Q: What does HSE06 give for Rb$_4$NaLiB$_2$P$_4$ (space group Cm) (same cell size and shape as K$_4$NaLiB$_2$P$_4$)?
A: The calculated band gap is 2.47 eV.

Q: What does PBEsol give for Li$_3$VS$_3$Te (space group R3m) (remark: without LO-TO splitting)?
A: The highest zone-center phonon frequency is 515 cm⁻¹.

Task: estimate the TM result for CH3N3O2Se (space group P-1) (remark: doubtful).
Answer: hole mass (harmonic mean over directions) 4.266 m_e

Task: estimate the PBEsol+DMFT result for RuSi$_2$ (space group P4/mmm).
Answer: largest lasting moment of a d shell in the paramagnet 0.000 μB, largest instantaneous moment of a d shell 1.391 μB and mass enhancement of the quasiparticles 1.078